DFT results

compound & space group & functional & volume [Å^3/atom] \\
\hline
Mo-Pt compound MoPt & P4/mmm & GGA-PBEsol & 15 \\